[r²SCAN+rVV10] AlMe3 adsorbed on bare α-MoO3(010), coverage 0.77 × 10¹⁴ cm⁻², molecular state (remark: the gap nearly closes, so it's sensitive to the cell and method; at best metastable, as a reacted form is lower in r2SCAN+rVV10): minimum Al-O distance between adsorbate Al and surface O = 1.90 angstrom, largest Al-C bond length change upon adsorption = 0.041 angstrom
[rev-vdW-DF2] Al(NMe2)3 adsorbed on Ir(111), with a quarter layer of O in fcc hollows (2×2), coverage 0.98 × 10¹⁴ cm⁻², molecular state: minimum Al-O distance between adsorbate Al and surface O = 1.80 angstrom
[r²SCAN+rVV10] AlMe2Cl adsorbed on amorphous SiO2 with 4.1 Si-CH3 per nm², coverage 0.69 × 10¹⁴ cm⁻², molecular state (remark: one small patch, and a learned potential made the glass): minimum Al-O distance between adsorbate Al and surface O = 2.05 angstrom, largest Al-Cl bond length change upon adsorption = 0.058 angstrom, largest Al-C bond length change upon adsorption = 0.021 angstrom
[r²SCAN+rVV10] AlCl3 adsorption on GaN(10-10) bearing Ga–OH and N–H terminations, one per top atom, coverage 1.01 × 10¹⁴ cm⁻², molecular state (remark: at best metastable, as a reacted form is lower in r2SCAN+rVV10): minimum Al-O distance between adsorbate Al and surface O = 1.79 angstrom, shortest H-bond distance r(H···Cl), surface O-H donor = 2.31 angstrom, largest Al-Cl bond length change upon adsorption = 0.087 angstrom